r2SCAN gives bcc W(100) surface with one Cl adatom per surface cell (surface unit cell of area 161 Å²) (remark: the bare face reconstructs in this cell) a mean W-Cl bond length between added atoms and the substrate of 2.49 Å.